Computed values

Task: estimate the HSE06 ΔSCF on r²SCAN+rVV10 geometries result for a C atom (in C4F6; bonded to F and 2 C, and to Si of the surface) of reacted hexafluorobutadiene (turned into C5H3F6 (with CH3 from the slab, on Si)) on (101)-oriented α-cristobalite SiO2 with 4.9 × 10¹⁴ surface Si-CH3 groups/cm² (surface coverage 0.61 nm⁻²) (remark: not checked against measurements; other products may be lower).
Answer: core-level C 1s binding-energy shift (relative to C bonded to 2 C and F in gaseous C4F6) -1.81 eV

Task: estimate the HSE06 on r²SCAN geometries result for an O atom (bonded to 3 In at 2.07 to 2.12 Å) in a-InGaZnO4 (low density, 5.24 g/cc) (quenched sample no. 1, free of defects) (remark: such values missed their lab check; a learned potential made the glass).
Answer: nuclear quadrupole coupling constant C_Q of ¹⁷O 5.05 MHz